HSE06 predicts that LiCu3ZrTe4 [P-43m] has an average volume per atom of 27 Å3/atom.
SOGGA gives monoclinic VZnO3 [C2/c, #15] (no spin) a D(E) averaged from about 0.4 eV below to about 0.4 eV above EF of 0.660 states/eV per atom.